DFT results

compound, system, functional, remark, thermochemical threshold Eth(0 K) [eV]
electron-induced dipolar dissociation of gaseous Nb(SiH3)F4 into F⁻ and Nb(SiH3)F3⁺, -, B2GP-PLYP-D3(BJ)//ωB97X-D3(BJ), not checked against measurements; a ground state's spin is unsure, 9.71
the gas-phase ion-pair formation e⁻ + GeF2(NH2)2 → GeF2(NH2)⁺ + NH2⁻ + e⁻, -, B2GP-PLYP-D3(BJ)//ωB97X-D3(BJ), not checked against measurements, 11.62
electron-attachment-induced cleavage of vapor-phase GeHF into neutral GeF and the atomic hydrogen anion, -, ωB97M-V//ωB97X-D3(BJ), not checked against measurements, 2.04
gas-phase dissociative electron attachment e⁻ + As(vinyl) → As⁻ + C2H3, -, CCSD(T)//ωB97X-D3(BJ), not checked against measurements, 2.02
electron-attachment-induced cleavage of vapor-phase SiF2ClI into neutral SiFClI and the atomic fluorine anion, -, B2GP-PLYP-D3(BJ)//ωB97X-D3(BJ), not checked against measurements, 3.17
dissociative ionization of gaseous Cu(NH3) by electron impact yielding Cu⁺ + NH3 + 2 e⁻, -, PBE0-D3(BJ)//ωB97X-D3(BJ), not checked against measurements, 8.51
"e + PFCl2 → Cl + PFCl+ + 2e (dissociative ionization, gas phase)", -, r2SCAN-D4//ωB97X-D3(BJ), not checked against measurements, 12.28
gas-phase electron-impact dissociative ionization MoF6 + e⁻ → F⁺ + MoF5 + 2e⁻, -, ωB97M-V//ωB97X-D3(BJ), not checked against measurements, 20.97
gas-phase dissociative ionization e⁻ + RuCpMe → RuCp + CH3⁺ + 2 e⁻, -, CCSD(T)//ωB97X-D3(BJ), not checked against measurements; some of this molecule's thresholds have a large triples correction, 12.87
gas-phase dissociative ionization e⁻ + ZnHPh → ZnPh + H⁺ + 2 e⁻, -, PBE0-D3(BJ)//ωB97X-D3(BJ), not checked against measurements, 16.85
gas-phase ion-pair formation e⁻ + TaCl4(dmp) → TaCl4⁻ + dmp⁺ (rearranged) + e⁻, dmp: 3-dimethylaminopropyl, ωB97M-V//ωB97X-D3(BJ), not checked against measurements; a ground state's spin is unsure, 6.22
gas-phase dissociative ionization e⁻ + GaH3(PMe3) → GaH2(PMe3) + H⁺ + 2 e⁻, -, ωB97M-V//ωB97X-D3(BJ), not checked against measurements, 16.91
gas-phase dissociative electron attachment e⁻ + Ru(CO)3(thf) → Ru(CO)2(thf)⁻ + CO, thf: tetrahydrofuran, r2SCAN-D4//ωB97X-D3(BJ), not checked against measurements, 1.09
"e + GeCl3(O2CH) → Cl + GeCl2(O2CH)+ + 2e (dissociative ionization, gas phase)", -, ωB97M-V//ωB97X-D3(BJ), not checked against measurements, 11.35
dissociative attachment process e + SnClBr3 → Cl + SnBr3⁻ in the gas phase, -, B2GP-PLYP-D3(BJ)//ωB97X-D3(BJ), not checked against measurements, -0.63
the gas-phase dissociative electron attachment e⁻ + CdF → Cd + F⁻, -, CCSD(T)//ωB97X-D3(BJ), not checked against measurements, -0.90